Calculated properties

PBE0-D3(BJ)//ωB97X-D3(BJ) run on gas-phase ion-pair formation e⁻ + TiCp2Cl → TiCp2⁺ + Cl⁻ + e⁻ (remark: not checked against measurements) finished: thermochemical threshold energy at 0 K = 6.51 eV
RPBE-D3//r2SCAN+rVV10 run on B2H6 on fluorinated α-Al2O3(0001) with 15.3 bridging F/nm², coverage 0.73 per nm², intact (remark: not checked against measurements) finished: adsorption energy (negative if bound) = -0.22 eV